Simulation summary

## amorphous phase of In-Ga-Zn-O with 2:1:1 cation stoichiometry, In atom (bonded to 6 O and 1 H; to 6 O without the defect; 2.44 Å from the defect) at interstitial H (charge -1; as H on metal; nearest metals Zn at 1.6 Å, In at 2.0 Å, In at 2.4 Å, Zn at 2.8 Å and Ga at 3.7 Å)
DFT-r2SCAN results
remark: not checked against measurements; a learned potential made the glass; usually not the lowest form at this charge; includes a lasting rearrangement of the glass; without the cell's charged background, about 0.2 eV higher per unit of positive charge; with the core hole its sign may differ
initial-state In 1s core-level shift (CLS) from the mean In binding energy in the defect-free film: -0.09 eV
In 1s binding energy shift in the initial-state approximation, relative to the same atom without the defect: 0.21 eV

## a-InGaZnO₄ (cooling rate 3 K/ps), In atom (with a share of the trapped electrons; neighbours O at 2.09, 2.31, 2.35 and 2.45 Å; nearest metal Ga at 2.82 Å; 1.87 Å from the defect) at an O vacancy (charge 0; the missing O was bonded to 1 In and 2 Ga; nearest metals Ga at 1.7 Å, In at 1.9 Å, Ga at 2.4 Å, In at 3.3 Å and Ga at 3.4 Å)
DFT-r2SCAN results
remark: not checked against measurements; a learned potential made the glass; with the core hole its sign may differ
initial-state In 1s core-level shift (CLS) from the mean In binding energy in the defect-free film: 0.60 eV
In 1s binding energy shift in the initial-state approximation, relative to the same atom without the defect: 0.05 eV

## amorphous In-Ga oxide (In:Ga = 3:1), In atom (bonded to 5 O; 3.93 Å from the defect) at an O vacancy holding one H (charge -1; as H on metal; the missing O was bonded to 3 In and 1 Ga; nearest metals Ga at 1.3 Å, In at 1.7 Å, In at 2.6 Å, In at 2.6 Å and In at 3.7 Å)
DFT-r2SCAN results
remark: not checked against measurements; a learned potential made the glass; metals trap two of the electrons, and in HSE06 such forms are almost never as stable as charge +1; without the cell's charged background, about 0.2 eV higher per unit of positive charge; with the core hole its sign may differ
initial-state In 1s core-level shift (CLS) from the mean In binding energy in the defect-free film: 0.18 eV
In 1s binding energy shift in the initial-state approximation, relative to the same atom without the defect: 0.01 eV

## amorphous phase of In-Ga-Zn-O with 10:1:1 cation stoichiometry, In atom (with a share of the trapped electrons; neighbours O at 2.05, 2.15 and 2.28 Å; nearest metal In at 2.88 Å; 1.3 Å from the defect) at an O vacancy (charge 0; the missing O was bonded to 3 In; nearest metals In at 1.3 Å, In at 1.9 Å, In at 2.5 Å, In at 3.6 Å and In at 3.6 Å)
DFT-r2SCAN results
remark: not checked against measurements; a learned potential made the glass; includes a lasting rearrangement of the glass; with the core hole its sign may differ
initial-state In 1s core-level shift (CLS) from the mean In binding energy in the defect-free film: 0.53 eV
In 1s binding energy shift in the initial-state approximation, relative to the same atom without the defect: 0.89 eV

## amorphous In-Ga-Zn oxide (In:Ga:Zn = 1:3:2), In atom (bonded to 5 O; 3.32 Å from the defect) at an O vacancy holding one H (charge +1; as H on metal; the missing O was bonded to 1 In and 2 Ga; nearest metals Ga at 1.9 Å, Ga at 1.9 Å, In at 2.7 Å, Zn at 3.4 Å and In at 3.5 Å)
DFT-r2SCAN results
remark: not checked against measurements; a learned potential made the glass; without the cell's charged background, about 0.2 eV higher per unit of positive charge; with the core hole its sign may differ
initial-state In 1s core-level shift (CLS) from the mean In binding energy in the defect-free film: 0.17 eV
In 1s binding energy shift in the initial-state approximation, relative to the same atom without the defect: 0.05 eV

## amorphous phase of In-Ga-Zn-O with 4:2:3 cation stoichiometry, In atom (bonded to 6 O; 3.39 Å from the defect) at an O vacancy (charge +2; the missing O was bonded to 2 In and 2 Ga; nearest metals Ga at 2.3 Å, In at 2.3 Å, Ga at 2.6 Å, In at 2.6 Å and In at 3.4 Å)
DFT-r2SCAN results
remark: not checked against measurements; a learned potential made the glass; without the cell's charged background, about 0.2 eV higher per unit of positive charge; with the core hole its sign may differ
initial-state In 1s core-level shift (CLS) from the mean In binding energy in the defect-free film: -0.07 eV
In 1s binding energy shift in the initial-state approximation, relative to the same atom without the defect: 0.24 eV

## amorphous In-Ga mixed oxide with a molar In-to-Ga ratio of 2:1, In atom (bonded to 6 O; 3.96 Å from the defect) at an O vacancy holding one H (charge +1; as H on metal; the missing O was bonded to 2 In and 1 Ga; nearest metals Ga at 1.9 Å, In at 2.0 Å, In at 2.1 Å, Ga at 3.4 Å and In at 3.6 Å)
DFT-r2SCAN results
remark: not checked against measurements; a learned potential made the glass; without the cell's charged background, about 0.2 eV higher per unit of positive charge; with the core hole its sign may differ
initial-state In 1s core-level shift (CLS) from the mean In binding energy in the defect-free film: 0.14 eV
In 1s binding energy shift in the initial-state approximation, relative to the same atom without the defect: 0.12 eV

## amorphous In-Ga-Zn oxide (In:Ga:Zn = 5:1:3), In atom (bonded to 6 O; 3.49 Å from the defect) at interstitial H (charge -1; as H on metal; nearest metals In at 1.9 Å, In at 2.1 Å, Ga at 2.2 Å, Zn at 3.0 Å and Zn at 3.1 Å)
DFT-r2SCAN results
remark: not checked against measurements; a learned potential made the glass; usually not the lowest form at this charge; without the cell's charged background, about 0.2 eV higher per unit of positive charge; with the core hole its sign may differ
initial-state In 1s core-level shift (CLS) from the mean In binding energy in the defect-free film: -0.17 eV
In 1s binding energy shift in the initial-state approximation, relative to the same atom without the defect: 0.08 eV

## amorphous phase of In-Ga-Zn-O with 3:1:1 cation stoichiometry, In atom (bonded to 5 O; 3.98 Å from the defect) at interstitial H (charge -1; as a hydroxyl; nearest metals In at 2.4 Å, In at 2.5 Å, In at 2.9 Å, Ga at 2.9 Å and Ga at 3.3 Å)
DFT-r2SCAN results
remark: not checked against measurements; a learned potential made the glass; metals trap two of the electrons, and in HSE06 such forms are almost never as stable as charge +1; without the cell's charged background, about 0.2 eV higher per unit of positive charge; with the core hole its sign may differ
initial-state In 1s core-level shift (CLS) from the mean In binding energy in the defect-free film: 0.11 eV
In 1s binding energy shift in the initial-state approximation, relative to the same atom without the defect: 0.01 eV